{"compound": "α-Ga2O3 (R-3c) with Mo on 6.25% of the Ga sites (2.6×10²¹ cm⁻³)", "system": "periodic array of neutral dopants, at the undoped r2SCAN lattice, no spin-orbit coupling", "method": "r²SCAN", "remark": "not checked against measurements", "total magnetic moment per dopant [μ_B]": 3, "magnetic moment of the molybdenum atom [μ_B]": 2.48, "contribution of Mo's neighbours to the magnetic moment [μ_B]": 0.14}
{"compound": "ZnSe (F-43m) with Cu on 3.12% of the Zn sites (6.9×10²⁰ cm⁻³)", "system": "periodic array of neutral dopants, at the undoped r2SCAN lattice, no spin-orbit coupling", "method": "TASK on r2SCAN geometries", "remark": "not checked against measurements; its carriers are neither clearly free nor bound", "total magnetic moment per dopant [μ_B]": 0.98, "magnetic moment of the copper atom [μ_B]": 0.32, "contribution of Cu's neighbours to the magnetic moment [μ_B]": 0.23}
{"compound": "rhombohedral InGaZnO₄ (R3m) with Te substituting for 11.1% of the Ga (1.4×10²¹ dopants per cm³)", "system": "Ga–Zn layer-segregated crystal, periodically repeated neutral dopant, fixed undoped r2SCAN cell, mirror-only (m) site", "method": "r²SCAN", "remark": "not checked against measurements; another form is close in energy, and other methods may prefer it", "total magnetic moment per dopant [μ_B]": 1, "average relative change in lattice parameter for an unconstrained cell [%]": 0.648, "c-axis lattice strain upon cell relaxation [%]": 0.130, "in-plane lattice strain (⊥ c) on relaxing the cell [%]": 0.907, "relative change in lattice parameter per unit dopant concentration [Å3]": 4.75, "calculated band gap change due to dopant-induced lattice strain alone [eV]": -0.062}
{"compound": "AlSb (F-43m) with Ge on 6.25% of the Al sites (1.1×10²¹ cm⁻³)", "system": "periodic array of neutral dopants, at the undoped r2SCAN+rVV10 lattice, no spin-orbit coupling", "method": "LAK on r2SCAN geometries", "remark": "not checked against measurements", "total magnetic moment per dopant [μ_B]": 0.88, "magnetic moment of the germanium atom [μ_B]": 0.12, "contribution of Ge's neighbours to the magnetic moment [μ_B]": 0.34}
{"compound": "2H-MoS2 (P63/mmc) with I on 1% of the S sites (3.7×10²⁰ cm⁻³)", "system": "bulk layered crystal, periodic array of neutral dopants, at the undoped r2SCAN+rVV10 lattice, no spin-orbit coupling", "method": "LAK on r2SCAN+rVV10 geometries", "remark": "not checked against measurements; its carriers are neither clearly free nor bound", "total magnetic moment per dopant [μ_B]": 0.98, "magnetic moment of the iodine atom [μ_B]": 0.05, "contribution of I's neighbours to the magnetic moment [μ_B]": 0.79}
{"compound": "AlAs (F-43m) with Ge on 1.56% of the Al sites (3.4×10²⁰ cm⁻³)", "system": "periodic array of neutral dopants, at the undoped r2SCAN lattice, no spin-orbit coupling", "method": "TASK on r2SCAN geometries", "remark": "not checked against measurements", "total magnetic moment per dopant [μ_B]": 0.96, "magnetic moment of the germanium atom [μ_B]": 0.20, "contribution of Ge's neighbours to the magnetic moment [μ_B]": 0.26}
{"compound": "2H-WSe2 (P63/mmc) with Cl on 6.25% of the Se sites (2.0×10²¹ cm⁻³)", "system": "bulk layered crystal, periodic array of neutral dopants, at the undoped r2SCAN+rVV10 lattice, no spin-orbit coupling", "method": "LAK on r2SCAN+rVV10 geometries", "remark": "not checked against measurements", "total magnetic moment per dopant [μ_B]": 0.94, "magnetic moment of the chlorine atom [μ_B]": 0.03, "contribution of Cl's neighbours to the magnetic moment [μ_B]": 1.02}
{"compound": "C2/m β-Ga2O3 with 4.17% Pb-for-Ga substitution (1.6×10²¹ dopants per cm³)", "system": "periodic neutral impurity centers of C1h symmetry, 6 O in the first coordination shell, pristine r2SCAN lattice vectors, non-SOC calculation", "method": "r²SCAN", "remark": "not checked against measurements; another form is close in energy, and other methods may prefer it; its carriers are neither clearly free nor bound", "total magnetic moment per dopant [μ_B]": 0.96, "magnetic moment of the lead atom [μ_B]": 0.32, "contribution of Pb's neighbours to the magnetic moment [μ_B]": 0.56}
{"compound": "R3m γ-InSe with 2% Sn_In (Sn concentration 3.4×10²⁰ cm⁻³)", "system": "bulk layered crystal, periodic array of neutral dopants, site beside 3 Se and 1 In (in its layer's upper half, along z), at the undoped r2SCAN+rVV10 lattice, site symmetry m, no spin-orbit coupling", "method": "r2SCAN on r2SCAN+rVV10 geometries", "remark": "not checked against measurements; another form is close in energy, and other methods may prefer it; its carriers are neither clearly free nor bound", "total magnetic moment per dopant [μ_B]": 0.99, "magnetic moment of the tin atom [μ_B]": 0.11, "contribution of Sn's neighbours to the magnetic moment [μ_B]": 0.34}
{"compound": "BAs (F-43m) at a substitutional O doping level of 5.7×10²⁰ cm⁻³ (As-site dopant fraction x = 1.56%)", "system": "periodic doping, neutral dopants in a C2v configuration, cell held at the pristine r2SCAN size and shape, no spin-orbit interaction", "method": "TASK on r2SCAN geometries", "remark": "not checked against measurements; another form is close in energy, and other methods may prefer it", "total magnetic moment per dopant [μ_B]": 1, "magnetic moment of the oxygen atom [μ_B]": 0.02, "contribution of O's neighbours to the magnetic moment [μ_B]": 0.45}
{"compound": "InAlP₂:O (space group P-4m2) with O substituting 3.12% of P, [O_P] = 6.8×10²⁰ cm⁻³", "system": "ordered alloy phase, periodic dopants in the neutral charge state, undoped r2SCAN lattice vectors, spin-orbit effects omitted", "method": "TASK on r2SCAN geometries", "remark": "not checked against measurements", "total magnetic moment per dopant [μ_B]": 1, "magnetic moment of the oxygen atom [μ_B]": 0.07, "contribution of O's neighbours to the magnetic moment [μ_B]": 0.18}
{"compound": "ZnO (space group P63mc) doped with 2.6×10²¹ cm⁻³ V (6.25% of the Zn sublattice)", "system": "non-SOC calculation, ordered array of neutral impurities, host at its undoped r2SCAN lattice constants", "method": "LAK on r2SCAN geometries", "remark": "not checked against measurements", "total magnetic moment per dopant [μ_B]": 2.05, "magnetic moment of the vanadium atom [μ_B]": 1.86, "contribution of V's neighbours to the magnetic moment [μ_B]": 0.03}